Computed values

At the r²SCAN+D3(BJ) level, Ge1 Hg3 O4 in P1 ((100) biaxial strain, ε = -0.75%) shows a strain energy Es of 0.777 meV/atom and an average in-plane stress (σxx + σyy)/2 (tensile > 0) of -0.736 GPa.